First-principles data

## GeSSe [Pmm2], ultrathin sheet, 2 ML
optB88-vdW results
density of states within about 0.2 eV of the Fermi energy: 0.105 states/eV per atom

## ZnNiY$_{2}$, thin (110)-oriented layer, around 10 Å in thickness
HSE12 results
density of states within about 0.2 eV of the Fermi energy: 0.549 states/eV per atom